{"formula": "Sc5Mg4Rh", "sg": "P4/mmm", "xc": "r2SCAN", "ε2^inter(0.5 eV)": 56, "ε2^inter(0.75 eV)": 33, "ε2^inter(1 eV)": 23, "ε2^inter(1.25 eV)": 21, "ε2^inter(1.5 eV)": 17, "ε2^inter(2 eV)": 13}
{"formula": "Rh3B", "sg": "Cmcm", "xc": "r2SCAN", "unscreened free-electron (Drude) plasma energy [eV]": 4.91, "lowest unscreened intraband plasma energy over electric-field directions [eV]": 3.91, "plasmonic quality factor −ε1/ε2 at 633 nm": 0.49, "αs (opaque sample) [%]": 28, "luminous transmittance T_lum for a 10 nm thin film [%]": 17, "energy width ΔE of the hyperbolic window [eV]": 0.00}
{"formula": "MgPd4Sb2", "sg": "P4/mmm", "xc": "r2SCAN", "computed SOC-corrected band gap [eV]": 0.00}
{"formula": "LaCuTeS", "sg": "P21/c", "xc": "r2SCAN", "me* (18° from c*) [mₑ]": 0.23, "me*[010] [mₑ]": 0.62, "conduction-band effective mass at 18° from the a axis [mₑ]": 2.2}